| crystal | case | theory | remark | result |
|---|---|---|---|---|
| isolated neutral Os–Pb diatomic system | minimum-energy electronic state among those found | scalar-relativistic r2SCAN | - | E(next) − E(lowest) for the electron configurations found at R = 0.45 Å 0.22 eV; E(next) − E(lowest) for the electron configurations found at R = 0.5 Å 0.24 eV; E(next) − E(lowest) for the electron configurations found at R = 1.6 Å 0.17 eV; E(next) − E(lowest) for the electron configurations found at R = 1.8 Å 0.16 eV; E(next) − E(lowest) for the electron configurations found at R = 2 Å 0.09 eV; E(next) − E(lowest) for the electron configurations found at R = 2.2 Å 0.14 eV |
| monoclinic (P21/c) HfO2 with Sr on 6.25% of the cation sites and compensating vacancies on 3.12% of the O sites | clamped to the polar phase's (001) plane at +2% biaxial strain, in its own lowest orientation, one quasi-random Hf30Sr2O62 cell | DFT-PBEsol | not checked against measurements | ⟨ε^S⟩, static relative permittivity 18.5; static relative permittivity perpendicular to the film, strain fixed, long and twofold axes in-plane 20.3; average ion-clamped dielectric constant ε∞ 4.81; minimum principal static dielectric constant (clamped, constant strain) 16.1; intermediate principal static κ at fixed strain 19.1; largest principal static dielectric constant at fixed strain 20.5 |